First-principles data

Crystal & Symmetry & System & Functional & Total energy per atom referenced to zero strain [meV/atom] & Shear stress σ$_{s}$ [GPa] \\
\hline
trigonal Sn$_{5}$SiGe$_{6}$ & P31m & +1.5% [1-100]/[11-20] shear strain & PET-OMAD-S (machine-learned potential) & 0.484 & 0.383 \\